bare W(110), ordered monolayer of the amine C18H39N (R-NH2 → RNH2*, R = octadecyl), 4.04 molecules per nm², 2 per cell; optB88-vdW on rev-vdW-DF2 geometries (remark: this kind of calculation missed its lab check; such changes were mostly too negative; noisy by about 0.05 eV); change in work function after coating (Δφ) -2.71 eV
bare (0001)-oriented α-Al2O3 substrate, ordered monolayer of the carboxylic acid C13H26O2 (R-COOH → RCOO* + H*, R = dodecyl, H* on a surface anion), coverage 2.56 molecules nm⁻², 1 per surface cell; r²SCAN+rVV10 on rev-vdW-DF2 geometries (remark: this kind of calculation missed its lab check; such changes were mostly too negative); surface-dipole contribution to the work function change on coating (vacuum-level step, no band bending) -0.19 eV
(001) face of bare monoclinic WO3, ordered monolayer of the phosphonic acid C4H11O3P (R-PO(OH)2 → RPO3H* + H*, R = butyl, H* on a surface anion), coverage 3.69 molecules nm⁻², 2 per surface cell; optB88-vdW on rev-vdW-DF2 geometries (remark: this kind of calculation missed its lab check; such changes were mostly too negative; protons moved, so the layer isn't quite the equation's product); surface-dipole contribution to the work function change on coating (vacuum-level step, no band bending) -1.87 eV
bare Cu(111) substrate, ordered monolayer of the phosphonic acid C8H19O3P (R-PO(OH)2 → RPO3* + H2, R = octyl), coverage 4.55 molecules nm⁻², 1 per surface cell; BEEF-vdW on rev-vdW-DF2 geometries (remark: this kind of calculation missed its lab check; such changes were mostly too negative); change in work function after coating (Δφ) -0.95 eV
bare Ru(0001), ordered monolayer of the sulfonic acid C18H38O3S (R-SO3H → RSO3* + ½ H2, R = octadecyl), 3.97 molecules per nm², 1 per cell; r²SCAN+rVV10 on rev-vdW-DF2 geometries (remark: this kind of calculation missed its lab check; such changes were mostly too negative); change in work function after coating (Δφ) -2.90 eV
bare monoclinic HfO2(-111), ordered monolayer of the carboxylic acid C12H24O3 (R-COOH → RCOO* + H*, R = 11-hydroxyundecyl, H* on a surface anion), 2.29 molecules per nm², 1 per cell; BEEF-vdW on rev-vdW-DF2 geometries (remark: this kind of calculation missed its lab check; such changes were mostly too negative); surface-dipole contribution to the work function change on coating (vacuum-level step, no band bending) -1.97 eV
bare (101) surface of anatase TiO2, ordered monolayer of the alcohol C4H10O (R-OH → RO* + H*, R = butyl, H* on a surface anion), coverage 5.17 molecules nm⁻², 2 per surface cell; r²SCAN+rVV10 on rev-vdW-DF2 geometries (remark: this kind of calculation missed its lab check; such changes were mostly too negative; protons moved, so the layer isn't quite the equation's product); surface-dipole contribution to the work function change on coating (vacuum-level step, no band bending) -2.11 eV
bare Mo(110) substrate, ordered monolayer of the phosphonic acid C10H6F17O3P (R-PO(OH)2 → RPO3H* + ½ H2, R = 1H,1H,2H,2H-perfluorodecyl), coverage 2.38 molecules nm⁻², 1 per surface cell; BEEF-vdW on rev-vdW-DF2 geometries (remark: this kind of calculation missed its lab check; such changes were mostly too negative); change in work function after coating (Δφ) -0.66 eV
bare Ni(111), ordered monolayer of the thiol C4H10S (R-SH → RS* + ½ H2, R = butyl), 4.81 molecules per nm², 1 per cell; r²SCAN+rVV10 on rev-vdW-DF2 geometries (remark: this kind of calculation missed its lab check; such changes were mostly too negative); change in work function after coating (Δφ) -1.52 eV
adsorbate-free TiN(100), ordered monolayer of the thiol C11H24S (R-SH → RS* + ½ H2, R = undecyl), coverage 4.48 molecules nm⁻², 2 per surface cell; BEEF-vdW on rev-vdW-DF2 geometries (remark: this kind of calculation missed its lab check; such changes were mostly too negative); change in work function after coating (Δφ) 1.02 eV
bare Pt(111), ordered monolayer of the thiol C4H10S (R-SH → RS* + ½ H2, R = butyl), 5 molecules per nm², 1 per cell; BEEF-vdW on rev-vdW-DF2 geometries (remark: this kind of calculation missed its lab check; such changes were mostly too negative); change in work function after coating (Δφ) -2.15 eV
bare Co(0001), ordered monolayer of the amine C4H11N (R-NH2 → RNH2*, R = butyl), 5.44 molecules per nm², 2 per cell; optB88-vdW on rev-vdW-DF2 geometries (remark: this kind of calculation missed its lab check; such changes were mostly too negative; noisy by about 0.05 eV); change in work function after coating (Δφ) -3.16 eV
(0001)-oriented β-Si3N4 functionalized with OH (6.0 nm⁻²) and NH (6.0 nm⁻²), ordered monolayer of the aminosilane C8H21NSi (O-H* + R-SiMe2(NMe2) → O-SiMe2R* + HNMe2, R = butyl), coverage 2 molecules nm⁻², 1 per surface cell; rev-vdW-DF2 (remark: this kind of calculation missed its lab check; such changes were mostly too negative); surface-dipole contribution to the work function change on coating (vacuum-level step, no band bending) -1.11 eV
(-111) face of bare monoclinic ZrO2, ordered monolayer of the thiol C11H24S (R-SH → RS* + H*, R = undecyl, H* on a surface anion), coverage 2.25 molecules nm⁻², 1 per surface cell; r²SCAN+rVV10 on rev-vdW-DF2 geometries (remark: this kind of calculation missed its lab check; such changes were mostly too negative); surface-dipole contribution to the work function change on coating (vacuum-level step, no band bending) -0.67 eV